formula; system; method; remark; Ga 1s BE shift (initial state only) vs. mean Ga BE of the defect-free film [eV]; defect-induced initial-state shift in the Ga 1s binding energy of the same atom [eV]
amorphous indium-gallium oxide (1:2 In:Ga); "Ga atom (bonded to 4 O; 3.55 Å from the defect) at an O vacancy (charge +2; the missing O was bonded to 2 In and 1 Ga; nearest metals Ga at 2.2 Å, In at 2.5 Å, Ga at 2.5 Å, In at 2.9 Å and In at 3.5 Å)"; r²SCAN; "not checked against measurements; a learned potential made the glass; without the cell's charged background, about 0.2 eV higher per unit of positive charge; with the core hole its sign may differ"; -0.21; 0.09
amorphous Ga2O3; "Ga atom (with a share of the trapped electrons; neighbours O at 1.88, 1.92 and 1.93 Å; nearest metal Ga at 2.78 Å; 1.42 Å from the defect) at an O vacancy (charge 0; the missing O was bonded to 3 Ga; nearest metals Ga at 1.4 Å, Ga at 1.7 Å, Ga at 2.5 Å, Ga at 3.3 Å and Ga at 3.4 Å)"; r²SCAN; "not checked against measurements; a learned potential made the glass; with the core hole its sign may differ"; 0.15; 0.00